Simulation summary

We ran DFT-LDA on Mg$_{2}$LaAs$_{2}$ in P$\bar{3}$m1, No. 164 and found that its near-Fermi-level density of states (DOS, window half-width ≈ 0.2 eV) is 0.392 states/eV per atom.